DFT results

Crystal & Symmetry & System & Theory & Result & experimental value \\
\hline
Ti4Fe3RuAl8 & P-43m & - & r2SCAN & average electron effective mass 3.81 m_0 & - \\
Ag2HgGeSe3Te & Cm & (010) surface, 12.6 Å film & LDA & EA 5.23 eV & - \\
CoPt & P4/nmm & (001) surface, 7.2 Å film & HSE06 & calculated Eg 0.00 eV & bulk CoPt (phase not stated): band gap 0 eV (metallic, no gap) \\
BaTi4O6 & P4/mmm & neutral O vacancy (6-fold site), 33-atom cell & r2SCAN & D(E) averaged from about 0.4 eV below to about 0.4 eV above EF 0.446 states/eV per atom & - \\
Sn4Ge4SSe7 & Pm & - & TASK & calculated widest band gap in the vicinity of the Fermi level 1.306 eV; calculated HOMO-LUMO energy gap ΔEHL 1.306 eV & - \\
Ag₂TeI₆ & R3̄ & - & LDA & harmonic mean of the directional hole effective masses 0.776 m_0 & - \\
MgPd₄In₃ & I4/mmm & - & HSE06 & D(E) averaged from about 0.4 eV below to about 0.4 eV above EF 0.277 states/eV per atom & - \\
TbPd₂Sn & Fm3̄m & - & vdW-DF2 & net magnetic moment μ 1.47 μ_B/atom & - \\
Sc₄Ni₃PtPd₄Zn₂Cd₂ & Fmm2 & - & MACE-MPA-0 (machine-learned potential) & bulk modulus B 112 GPa & - \\
Ru₂CoCuAl₂ & P4/mmm & - & SevenNet-0 (machine-learned potential) & bulk modulus B 212 GPa & - \\
Cu₂MnSbS₄ & I4̄2m & neutral missing antimony atom, 32-atom host supercell & PBEsol+DMFT & long-time d-shell moment in the paramagnet (maximum over sites) 4.339 μB; maximum short-time (τ = 0) d-shell moment 4.403 μB & - \\
ZrTe2 & C2/m & (010) surface, 5.8 Å film & r2SCAN+SOC & D(E) averaged from about 0.2 eV below to about 0.2 eV above EF 0.468 states/eV per atom & - \\